First-principles data

According to HSE06, TiMo2Ga9 (space group #69) (remark: doubtful: the cell is unstable against strain in DFT) has a bulk modulus B of 139 GPa.